RuGe (Pm-3m), (110) surface, 12.7 Å film by r²SCAN+rVV10 (remark: doubtful: it includes the strain energy of another functional's geometry) → surface energy γ 1.65 J/m^2